Calculated properties

With r2SCAN, we obtain for SnInBa [Imm2, No. 44] a reflectivity for light of wavelength 450 nm of 51 %, a reflectivity for light of wavelength 550 nm of 50 %, a reflectivity for light of wavelength 633 nm of 50 % and a reflectivity for light of wavelength 650 nm of 50 %.
With r2SCAN, we obtain for ZnPd₆Mn [P4/mmm, No. 123] a C11 of 203 GPa, a C12 of 146 GPa, a C13 of 148 GPa, a C33 of 203 GPa, a C44 of 76.5 GPa and a C66 of 71.2 GPa.
With r2SCAN, we obtain for Y₆C₂PTe₃ [C2/m, No. 12] an ε2^inter(3 eV) of 7.4 and an ε2^inter(5 eV) of 9.9.
With r2SCAN, we obtain for Al₂CuAgO₄ [P6̄m2, No. 187] an average QTAIM charge of Ag of 0.52 e, an average QTAIM charge of Cu of 0.57 e, an average QTAIM charge of Al of 2.59 e and an average QTAIM charge of O of -1.57 e.